DFT results

Sr4PSbI2 [P2/m] by HSE06 => arithmetic mean of the Voigt and Reuss shear moduli 15.81 GPa, polycrystalline Young's modulus (Hill) 39.49 GPa, polycrystalline Poisson's ratio ν (Hill average) 0.249, longitudinal acoustic velocity (polycrystalline average) 3.366 km s⁻¹, polycrystalline shear wave velocity 1.946 km s⁻¹, Debye temperature derived from elastic moduli 191.9 K
tetragonal ZrPbO4 (110) surface [I41/a, #88], 5.5 Å thick by WC (remark: doubtful: it includes the strain energy of another functional's geometry) => surface energy γ 1.4 J/m²
Ca5Mg [P-62m], neutral Ca vacancy (next to 9 Ca and 3 Mg), 36-atom cell by LDA => density of states N(E) averaged over approximately E_F ± 0.4 eV 1.178 states/eV per atom
orthorhombic VCoSi (001) surface [Pnma, #62], 6.8 Å thick by r2SCAN => density of states N(E) averaged over approximately E_F ± 0.2 eV 1.105 states/eV per atom